Crystal	Space group	Case	Functional	Remark	Result
B2NP	P3m1, No. 156	uniaxial strain ε = -1% along [1-100]	GFN1-xTB (tight binding)	-	energy relative to the unstrained cell 1.186 meV/atom; uniaxial stress, positive in tension -4.296 GPa
GaS (gallium monosulfide)	-	isolated sheet, -0.8% in-plane uniaxial strain perpendicular to the shortest lattice vector	GGA-PBE	-	energy relative to the unstrained cell 0.545 meV/atom; uniaxial stress, positive in tension -0.630 N/m
VSnSe4	-	isolated sheet, uniaxially strained by -1% along a shortest lattice vector	PET-OMat-S (machine-learned potential)	-	energy relative to the unstrained cell 0.539 meV/atom; uniaxial stress, positive in tension -0.438 N/m
WS2 (tungsten(IV) sulfide)	P6_3/mmc, No. 194	under biaxial strain of +2.4% in the (0001) plane	DFT-LDA	-	energy relative to the unstrained cell 17.69 meV/atom; mean in-plane stress, positive in tension 6.986 GPa
4H-germanium	P6_3/mmc, No. 194	under biaxial strain of +2.4% in the (0001) plane, other dimensions fixed	GGA-PBE	-	energy relative to the unstrained cell 12.09 meV/atom; mean in-plane stress, positive in tension 3.259 GPa
cubic gallium monoarsenide	-	under biaxial strain of -1.2% in the (110) plane	GGA-PBE	-	energy relative to the unstrained cell 3.181 meV/atom; mean in-plane stress, positive in tension -1.692 GPa
GeSi2O6	C2, No. 5	under biaxial strain of -1.5% in the (100) plane	PET-OMat-S (machine-learned potential)	-	energy relative to the unstrained cell 1.725 meV/atom; mean in-plane stress, positive in tension -1.369 GPa
ordered NiGe0.25Si0.75	Pm, No. 6	under biaxial strain of +1.6% in the (001) plane, other dimensions fixed	GFN1-xTB (tight binding)	doubtful: it relaxed to a cell whose proportions differ from the given one's by over 8%	energy relative to the unstrained cell 4.833 meV/atom; mean in-plane stress, positive in tension 3.197 GPa